{"formula": "GaAuTh", "sg": "P6₃mc, no. 186", "xc": "r²SCAN with spin-orbit coupling", "Fermi-surface-averaged spin splitting in r²SCAN [meV]": 96}